DFT results

Within LDA, a neutral aluminum vacancy (site 2 of 10) in AgAl5 intermetallic [P3m1, No. 156] (48-atom cell, Al-rich) (remark: doubtful: it includes the strain energy of another functional's geometry) is found to have an energy of formation of 0.5 eV.
Within PET-OMat-S (machine-learned potential), a neutral arsenic vacancy in cesium sodium arsenide CsNa2As [Pmmn, No. 59] (32-atom cell, from the pure elements) is found to have an energy of formation of 2.3 eV.
Within HSE06, a neutral ruthenium vacancy (next to 3 Pd, 2 Pt, 3 Ru and 5 Si) in ruthenium platinum palladium silicide Ru3PtPd2Si3 [Pm, No. 6] (36-atom cell, from the pure elements) (remark: doubtful: it includes the strain energy of another functional's geometry) is found to have an energy of formation of 0.7 eV.
A neutral calcium interstitial in Ca2Pt3InAl4 intermetallic [P-4m2, No. 115] (30-atom cell, from the pure elements) was studied in rev-vdW-DF2 (remark: doubtful: it includes the strain energy of another functional's geometry), where its energy of formation equals 2.4 eV.
Within r²SCAN, a neutral palladium antisite on the gold site in Pd5AuIn4 intermetallic [P4/mmm, No. 123] (40-atom cell, from the pure elements) is found to have an energy of formation of 0.0 eV.
Within PET-OMat-S (machine-learned potential), a neutral S-on-Pt antisite (site 2 of 2) in HfSn2Pt2S10 [P3m1] (45-atom cell, from the pure elements) (remark: doubtful: it includes the strain energy of another functional's geometry) is found to have an energy of formation of 2.8 eV.
Within PET-MAD-S 1.6 (machine-learned potential), a neutral lanthanum antisite on the aluminum site (next to 12 Al, 1 La and 1 Rh) in LaRhAl11 intermetallic [P-1, No. 2] (26-atom cell, from the pure elements) is found to have an energy of formation of 0.3 eV.
Within PBEsol, a neutral tantalum antisite on the tungsten site in Ta3W intermetallic [R-3m, No. 166] (32-atom cell, W-rich) is found to have an energy of formation of 0.1 eV.